Calculated properties

Mg2HgZnTe4 [P3m1], (11-20) surface, 9.0 Å film
functional: r2SCAN
conduction band minimum below the vacuum level: 3.68 eV

Ag6ZnGa [P4/mmm], neutral Zn interstitial, 32-atom cell
functional: r2SCAN
density of electronic states g(E) within roughly 0.4 eV on either side of the Fermi level: 0.270 states/eV per atom

Sc2ZrNiAu2Al3 [#38]
functional: HSE06
remark: doubtful: it includes the strain energy of another functional's geometry
heat of formation: -0.78 eV atom⁻¹

Nb8Ge [#69], neutral niobium-site vacancy (next to 1 Ge and 13 Nb), supercell size: 36 atoms, chemical potential limit: Ge-rich
functional: r²SCAN+SOC
remark: doubtful: it includes the strain energy of another functional's geometry
defect formation energy: 2.76 eV

La4FeCo3Sn4N4 [#121]
functional: MACE-MPA-0 (machine-learned potential)
heat of formation: -0.53 eV atom⁻¹

Mg6PtGa2 [#157], tin atom occupying a magnesium lattice site (13-fold site), 1/36 substitution
functional: HSE12
density of electronic states g(E) within roughly 0.4 eV on either side of the Fermi level: 0.292 states/eV per atom

V3CrSe8 [#166], antimony atom occupying a selenium lattice site (next to 1 Cr and 2 V), 1/16 substitution
functional: HSE06
maximum atom-resolved spin moment: 2.997 Bohr magnetons

Fe7Co2 [P-3m1], (10-10) surface, 6.9 Å film
functional: PET-OMat-S (machine-learned potential)
surface formation energy: 2.69 J/m^2